Formula, Symmetry, Theory, min. optical phonon freq. at Γ (imag. as negative) [cm⁻¹]
TaMoPt2Al4, "Pmmm, #47", PET-OMAD-S (machine-learned potential), 86.24